Computed values

1. monoclinic Cr2O8SnTl [C2/m, no. 12]: r2SCAN+U average partial charge on thallium by Bader partitioning 0.91 e, average partial charge on chromium by Bader partitioning 2.17 e, average partial charge on tin by Bader partitioning 2.64 e, average partial charge on oxygen by Bader partitioning -0.99 e
2. monoclinic PaS4Sb [C2/m, no. 12]: r2SCAN+rVV10 average partial charge on protactinium by Bader partitioning 2.32 e, average partial charge on antimony by Bader partitioning 1.33 e, average partial charge on sulfur by Bader partitioning -0.91 e
3. orthorhombic AuMgPt [Cmcm, no. 63]: r2SCAN average partial charge on magnesium by Bader partitioning 1.64 e, average partial charge on platinum by Bader partitioning -0.78 e, average partial charge on gold by Bader partitioning -0.86 e
4. trigonal Br6CeKPb [P-31c, no. 163]: r2SCAN+U average partial charge on potassium by Bader partitioning 0.87 e, average partial charge on lead by Bader partitioning 1.22 e, average partial charge on cerium by Bader partitioning 2.00 e, average partial charge on bromine by Bader partitioning -0.68 e
5. orthorhombic CoGe2Sm [Cmcm, no. 63]: r2SCAN average partial charge on samarium by Bader partitioning 1.56 e, average partial charge on cobalt by Bader partitioning -0.50 e, average partial charge on germanium by Bader partitioning -0.53 e
6. wurtz-stannite CdLi2S4Si: r2SCAN average partial charge on lithium by Bader partitioning 0.89 e, average partial charge on cadmium by Bader partitioning 0.96 e, average partial charge on silicon by Bader partitioning 2.72 e, average partial charge on sulfur by Bader partitioning -1.36 e
7. triclinic C14H14ClNO4 [P-1, no. 2]: r2SCAN+rVV10 average partial charge on carbon by Bader partitioning 0.39 e, average partial charge on hydrogen by Bader partitioning 0.06 e, average partial charge on oxygen by Bader partitioning -1.17 e, average partial charge on nitrogen by Bader partitioning -1.30 e, average partial charge on chlorine by Bader partitioning -0.23 e
8. triclinic Cl10Gd6Ir [P-1, no. 2]: r2SCAN+rVV10 average partial charge on gadolinium by Bader partitioning 1.75 e, average partial charge on iridium by Bader partitioning -2.77 e, average partial charge on chlorine by Bader partitioning -0.78 e